DFT (LDA) predicts that WSe3 (space group Pm-3m) has a mean density of states in a window of roughly ±0.2 eV centred on EF of 0.697 states/eV per atom and an avg. Fermi velocity vF of 5.942 10⁵ m/s.

DFT-r2SCAN gives NiIn3 (space group No. 71) a mean density of states in a window of roughly ±0.2 eV centred on EF of 0.409 states/eV per atom and an avg. Fermi velocity vF of 9.046 10⁵ m/s.

DFT (LDA) gives CrVO3 (space group No. 161) (+4.5% shear strain between [1-100] and [11-20]) a mean density of states in a window of roughly ±0.2 eV centred on EF of 0.506 states/eV per atom, an electron spin polarization in an energy window around EF of -99.99 % and a largest on-site spin moment of 2.246 Bohr magnetons.

DFT-PBE gives BaYAgCuO5 (space group P4mm) (+0.5% biaxial strain in the (001) plane) (remark: doubtful) a mean density of states in a window of roughly ±0.2 eV centred on EF of 0.432 states/eV per atom.

PBE+SOC gives rock-salt zirconium nitride (space group No. 225) a mean density of states in a window of roughly ±0.2 eV centred on EF of 0.326 states/eV per atom and an avg. Fermi velocity vF of 10.32 10⁵ m/s.

PBE+rVV10L gives bismuth vanadate (space group No. 10) (remark: doubtful) a mean density of states in a window of roughly ±0.2 eV centred on EF of 0.123 states/eV per atom.

LDA+SOC gives WMo2 (space group P-3m1) (-1% biaxial strain in the (0001) plane) a mean density of states in a window of roughly ±0.2 eV centred on EF of 0.571 states/eV per atom and an avg. Fermi velocity vF of 7.374 10⁵ m/s.

DFT-PBEsol predicts that MoTeO4 (space group No. 65) has a mean density of states in a window of roughly ±0.2 eV centred on EF of 0.282 states/eV per atom, an electron spin polarization in an energy window around EF of 88.33 % and a largest on-site spin moment of 1.646 Bohr magnetons.